crystal; space group; functional; net magnetic moment μ [μB/atom]
CsIBr₂; R-3m; r²SCAN+rVV10; 0.00
Cs₂CdPb₄; Imm2; r²SCAN+rVV10; 0.00
CaIrH3; Pm-3m; r²SCAN; 0.00
YMgRh4; P63mc; PBEsol; 0.00
Rb₃Lu₂(AsO₄)₃; C2/c; r²SCAN; 0.00
BaPbSn2O6; Imm2; HSE06; 0.00
PdIn₂Te₃; P-3m1; r²SCAN; 0.00
Li₂ZnGeO₄; Pmn2₁; r²SCAN+rVV10; 0.00
Sr5Ag6Te2; R-3m; PBE; 0.00
cation-ordered rock-salt Li₃NbO₄; -; r²SCAN+rVV10; 0.00
CaScNi₂As₂; P6₃/mmc; r²SCAN; 0.00
Zr₃Nb₅Se; Cmcm; r²SCAN; 0.00
ScZrPt2; P-3m1; PBEsol; 0.00
GaS; Pnnm; HSE06; 0.00
Ga₃S₄; Pnnm; r²SCAN; 0.00
LaOS; C2/m; r²SCAN; 0.00
YZr₂; Cmcm; r²SCAN; 0.00
Re₃SnAs₆; R-3m; r²SCAN+rVV10; 0.00
Sr2BiVO6; Cmc21; r²SCAN; 0.00
Li₂NiSb; F-43m; r²SCAN; 0.00
NaLi4; R-3m; PBE; 0.00
Y₂PdTe₂; P-3m1; r²SCAN+rVV10; 0.00
LiPa7P4S12; P1; r²SCAN+rVV10; 0.00
ZnGeP₂S₆; P3; r²SCAN+D4; 0.00